Within a mean-field microkinetic model on optB88-vdW//rev-vdW-DF2 (worse than guessing on published processes), thermal atomic layer deposition of Rh on Rh(111) from RhF₆ and N₂H₄, with RhF₆ dosed first (doses: 10 Pa for 2 s then 100 Pa for 10 s, with 5 s purges) (remark: this model missed its lab check; saturation is unsure, as dense layers rebuild the surface; no growth of Rh; that may be false, as this functional puts deposition too far uphill; the outcome rests on a by-product's vapour pressure, which is very unsure; a gap in growth may be false, as a full layer can jam in the model) is found to have a net Rh atom uptake per ALD cycle at 200 °C of 0.059 atoms/nm².